WCd2Rb4O2F10 [Pm] by r²SCAN+rVV10 => density ρ 4.87 g/cm^3, decomposition energy (negative if stable) 80 meV atom⁻¹, cohesive energy per atom 4.27 eV atom⁻¹
TiY3O6 [R-3] by r²SCAN+U => density ρ 4.93 g/cm^3, decomposition energy (negative if stable) 9 meV atom⁻¹
W2SrBaO8 [I-4] by r²SCAN => density ρ 6.33 g/cm^3, decomposition energy (negative if stable) 10 meV atom⁻¹, cohesive energy per atom 6.41 eV atom⁻¹
Bi2MnZr4 [I4/mcm] by r²SCAN => density ρ 8.32 g/cm^3, decomposition energy (negative if stable) -31 meV atom⁻¹, cohesive energy per atom 4.77 eV atom⁻¹, DOS(E_F) 0.41 per eV per atom
Ba2AsO4Cl [Pbcm] by r²SCAN => density ρ 4.53 g/cm^3, decomposition energy (negative if stable) 7 meV atom⁻¹, cohesive energy per atom 5.06 eV atom⁻¹
WBSe3 [P-3m1] by rev-vdW-DF2 => density ρ 7.58 g/cm^3, decomposition energy (negative if stable) 7 meV atom⁻¹
B3AsP2 [Cc] by r²SCAN => density ρ 3.81 g/cm^3, decomposition energy (negative if stable) 16 meV atom⁻¹, cohesive energy per atom 5.04 eV atom⁻¹
Ni4O3 [Pm-3m] by r²SCAN => density ρ 6.89 g/cm^3, decomposition energy (negative if stable) 170 meV atom⁻¹, cohesive energy per atom 4.71 eV atom⁻¹, DOS(E_F) 0.11 per eV per atom
PtTe4 [P2/m] by r²SCAN+rVV10 => density ρ 8.34 g/cm^3, decomposition energy (negative if stable) 93 meV atom⁻¹, cohesive energy per atom 3.39 eV atom⁻¹, DOS(E_F) 0.49 per eV per atom
AgGa3Te5 [P213] by r²SCAN+rVV10 => density ρ 5.71 g/cm^3, decomposition energy (negative if stable) 139 meV atom⁻¹, cohesive energy per atom 2.96 eV atom⁻¹
Sc2GeTe4 [R-3m] by r²SCAN+rVV10 => density ρ 5.49 g/cm^3, cohesive energy per atom 4.19 eV atom⁻¹
InN [F-43m] by r²SCAN+rVV10 => density ρ 6.91 g/cm^3, cohesive energy per atom 3.86 eV atom⁻¹, DOS(E_F) 0.002 per eV per atom [lab value: density = 6.97 g/cm³ (cubic, X-ray); InN (P63mc): cohesive energy = 3.86 eV per atom (heats of formation)]
tantalum triselenide [P21/m] by r²SCAN+D4 => density ρ 7.85 g/cm^3, decomposition energy (negative if stable) -43 meV atom⁻¹, DOS(E_F) 0.15 per eV per atom
W2HfB3 [Pnma] by r²SCAN => density ρ 14.57 g/cm^3, decomposition energy (negative if stable) 101 meV atom⁻¹, cohesive energy per atom 7.38 eV atom⁻¹, DOS(E_F) 0.33 per eV per atom
PbNi [P4/nmm] by r²SCAN => density ρ 10.61 g/cm^3, decomposition energy (negative if stable) 78 meV atom⁻¹, cohesive energy per atom 3.66 eV atom⁻¹, DOS(E_F) 0.64 per eV per atom
Rb2AsP2 [Fmmm] by r²SCAN+rVV10 => density ρ 3.16 g/cm^3, decomposition energy (negative if stable) 15 meV atom⁻¹, cohesive energy per atom 2.91 eV atom⁻¹